DFT results

Within DD-RSH-CAM, a Li atom occupying a Ge lattice site in ordered Ge0.25Si0.75 (No. 115) (ordered alloy) (remark: a charge may not be stable; this method missed its lab check) is found to have a charge-state transition level (−1/−2) referenced to the VBM of 0.75 eV and a charge-state transition level (−1/−2) under the CBM of 0.15 eV. silver adatom on free-standing single-layer phosphorene was studied in HSE06 hybrid DFT (remark: depends on the cell's size; such values missed their lab check), where its charge-state transition level (0/−1) referenced to the VBM equals 1.82 eV, its charge-state transition level (0/−1) under the CBM equals -0.22 eV and its absolute (0/-1) transition level (vacuum level = 0) equals -3.64 eV. Within G0W0@r2SCAN + r2SCAN relaxation energies, an As atom occupying a F lattice site in tetragonal MgF2 (remark: the host's gap may be too narrow; not converged with the cell's size; not checked against measurements) is found to have a charge-state transition level (−1/−2) referenced to the VBM of 9.78 eV. Ga on Si's site next to interstitial C in diamond cubic Si (Fd-3m) (net spin 0 μB at charge +1 and 1 μB at charge 0, in a metastable form at charge +1) was studied in HSE06 hybrid DFT (remark: one charge would lose its carrier to a band), where its charge-state transition level (+1/0) referenced to the VBM equals -0.07 eV and its charge-state transition level (+1/0) under the CBM equals 1.21 eV. Within r2SCAN with HSE06 band edges + a polaron self-interaction correction, an Y atom occupying a Ga lattice site in alpha-Ga2O3 (remark: less sure for a partly filled d or f shell; the host's gap may be too narrow) is found to have a charge-state transition level (+1/0) referenced to the VBM of 0.83 eV and a charge-state transition level (+1/0) under the CBM of 3.81 eV. Within HSE06 hybrid DFT, a Zr atom occupying a Hf lattice site in ferroelectric orthorhombic HfO2 (lowest formation energy configuration for each q) (remark: not checked against measurements) is found to have a charge-state transition level (0/−1) referenced to the VBM of 5.67 eV, a shift per unit pressure of the (0/-1) defect level measured from the valence band edge, ET − EV of 18 meV/GPa and a d[EC − ε(0/-1)]/dP of -9 meV/GPa. Within DD-PBE0 on r2SCAN geometries, an extra molybdenum atom in amorphous hydrogenated silicon carbide (a-SiC:H) with H content of 42% (most stable site in each amorphous cell, cell-averaged) (remark: not checked against measurements; the glass is a bond-switching model) is found to have a charge-state transition level (+2/+1) referenced to the VBM of 0.66 eV and a charge-state transition level (+1/0) referenced to the VBM of 1.53 eV. (CO)_S in free-standing monolayer 2H-MoS2 was studied in HSE06 hybrid DFT (remark: such values missed their lab check), where its charge-state transition level (−1/−2) referenced to the VBM equals 2.67 eV, its charge-state transition level (−1/−2) under the CBM equals -0.45 eV and its absolute (-1/-2) transition level (vacuum level = 0) equals -3.70 eV. A Gd atom occupying an In lattice site in ordered In0.125Al0.875N (No. 8) (ordered alloy) was studied in HSE06 hybrid DFT (remark: the host's gap may be too narrow; 4f levels left out), where its charge-state transition level (+1/0) referenced to the VBM equals 0.38 eV and its charge-state transition level (+1/0) under the CBM equals 4.17 eV. Within HSE06 hybrid DFT, interstitial Fe in ZrO2 (P42/nmc) (remark: a lower state may be missing; less sure for a partly filled d or f shell; an unsure finite-size correction; the host's gap may be too narrow; this method missed its lab check) is found to have a charge-state transition level (+6/+5) referenced to the VBM of 1.80 eV and a charge-state transition level (+6/+5) under the CBM of 3.94 eV. Within DD-RSH-CAM, interstitial F in α-quartz GeO2 (No. 152) (remark: a lower state may be missing; the host's gap may be too wide; this method missed its lab check) is found to have a charge-state transition level (0/−1) referenced to the VBM of 4.02 eV and a charge-state transition level (0/−1) under the CBM of 4.64 eV. an adatom of F on free-standing monolayer 2H-MoTe2 was studied in r2SCAN+rVV10 (remark: such values missed their lab check), where its charge-state transition level (+1/0) referenced to the VBM equals 0.28 eV, its charge-state transition level (+1/0) under the CBM equals 0.89 eV, its absolute (+1/0) transition level (vacuum level = 0) equals -4.79 eV, its charge-state transition level (0/−1) referenced to the VBM equals 0.48 eV, its charge-state transition level (0/−1) under the CBM equals 0.70 eV and its absolute (0/-1) transition level (vacuum level = 0) equals -4.60 eV.